(100) Sc4Ga2O surface in No. 139, 10.4 Å film by r2SCAN+D3(BJ)-ATM => density of states within about 0.2 eV of the Fermi energy 0.689 states/eV per atom
MgNd2Ni2 in P4/mbm, (100) surface, 3.7 Å film by DFT-PBEsol => electron work function 2.49 eV
(11-20) RuNi2Cu surface in No. 160, 6.4 Å film by DFT-PBEsol => surface energy 2.54 J m-2
(11-20) Na2SrO2 surface in No. 164, 5.6 Å film by TM => E_vac − E_CBM 2.11 eV
Pt2Pd2Ni5 in C2/m, (100) surface, 5.2 Å film by N12 => electron work function 4.44 eV
Hf4MnFe3 in P4/mmm, (110) surface, 6.6 Å film by DFT-r2SCAN => density of states within about 0.2 eV of the Fermi energy 0.830 states/eV per atom, spin polarisation in the vicinity of the Fermi level -36.95 %, largest on-site spin moment 3.538 Bohr magnetons
Na2AgBi3ZrS8 in C2/m by DFT-PBEsol => electron band mass 0.24 mₑ
Sc3Cu4Si4 in C2/m, neutral Cu vacancy, 33-atom cell, from the pure elements by TM (remark: doubtful: it includes the strain energy of another functional's geometry) => E_f 1.64 eV
(10-10) Ti3Cu4Si2 surface in No. 189, 15.7 Å film by AM05 (remark: doubtful: it includes the strain energy of another functional's geometry) => surface energy 2.62 J m-2
(11-20) Pb3CdS2Se2 surface in No. 166, 4.2 Å film by DFT-HSE06 => valence band maximum below the vacuum level 5.45 eV
MgBe2Te3 in Cc, (010) surface, 18.9 Å film by DFT-PBEsol => valence band maximum below the vacuum level 5.32 eV
SbSeCl in No. 12, 2D slab, 1 layer by rVV10 => E_f -0.52 eV per atom
Cd2Zn3S2Se3 in No. 44 by DFT (LDA) => electron band mass 0.08 mₑ
(11-20) rh-indium oxide surface, 5.5 Å film by DFT-HSE06 => surface energy 1.32 J m-2
La2Zn2In in No. 127 by N12 => density of states within about 0.2 eV of the Fermi energy 0.962 states/eV per atom
Hf2VSe6 in No. 148 by r2SCAN+D3(BJ)+SOC => magnetic moment per atom 0.13 μ_B/atom
Sc2Zn in No. 62 by PET-OMAD-S (machine-learned potential) => E_f -0.27 eV per atom
HfSSe in No. 15, 2D slab, 2 layers by rev-vdW-DF2 (remark: doubtful) => electron band mass 0.40 mₑ
MgCd2Te3 in No. 9 by DFT-PBEsol => E_f -0.53 eV per atom
fluorite-type nickel disilicide, copper incorporated on the silicon sublattice, 1 in 32 by DFT-r2SCAN => lattice parameter a 5.373 Å, average distance from the impurity site to the 4 nearest atoms 2.456 Å, change in cell volume per atom -0.351 %
(11-20) HfZr2NbN4 surface in No. 160, 4.8 Å film by HSE03 (remark: doubtful: it includes the strain energy of another functional's geometry) => surface energy 2.76 J m-2
Sb2Se2Te in No. 160, zirconium incorporated on the antimony sublattice (next to 6 Se), 1 in 14 by optB86b-vdW (remark: doubtful: it includes the strain energy of another functional's geometry) => substitutional energy -2.38 eV
TaCoTe2 in No. 14 by BEEF-vdW => density of states within about 0.4 eV of the Fermi energy 0.723 states/eV per atom
BaV3O8 in No. 11, sulfur incorporated on the oxygen sublattice (site 3 of 6), 1 in 32 by mBEEF (remark: doubtful: it includes the strain energy of another functional's geometry) => substitutional energy 3.97 eV